DFT results

| Crystal | Symmetry | System | Method | Remark | V/N [A^3/atom] |
|---|---|---|---|---|---|
| Fe$_2$CoNiGe$_8$ | Immm | ε$_{biax}$ = +1.6% in the (010) plane | SevenNet-0 (machine-learned potential) | - | 17.5 |
| MnPt$_2$Sn | Fm$\bar{3}$m | - | PET-OMat-S (machine-learned potential) | - | 16.8 |
| Pb4SnSe2Te3 | R-3m | - | CHGNet 0.3.0 (machine-learned potential) | - | 32.7 |
| TaSn$_2$Pt$_2$S$_{10}$ | C2/m | - | r2SCAN+D3(BJ) | - | 20.9 |
| TiPt$_2$S$_2$Se$_4$ | P3m1 | at 1 gigapascals | r2SCAN+D3(BJ) | - | 20.1 |
| TaRhCo4 | F-43m | - | HSE | doubtful | 12.8 |
| VWHf$_2$C$_4$ | R$\bar{3}$m | - | r²SCAN | - | 11.0 |
| CaZn$_2$Bi$_2$ | P$\bar{3}$m1 | - | GGA-PBEsol | - | 26.7 |
| Ba2IrCuAl4 | Amm2 | -1.2% biaxial strain in the (100) plane | r²SCAN | - | 23.5 |
| Cu$_3$IrIn$_8$ | Pm$\bar{3}$m | - | SevenNet-0 (machine-learned potential) | - | 21.8 |
| Ta$_5$W$_2$ | C2/m | ε$_{biax}$ = -0.5% in the (001) plane | HSE | - | 17.3 |
| MAX-phase Mo$_2$GaC | - | uniaxial [0001] strain of -1.6% | GGA-PBEsol | - | 13.0 |
| YPdAu$_4$ | Cmcm | - | r²SCAN | - | 18.6 |
| Hf3V2O10 | R-3m | - | r²SCAN | - | 9.9 |
| SrMoPO$_2$ | P4/mmm | at 8 gigapascals | r²SCAN | - | 14.9 |
| MgHfPtZn | P4$_2$/mmc | ε$_{biax}$ = +2.4% in the (001) plane | HSE | - | 17.7 |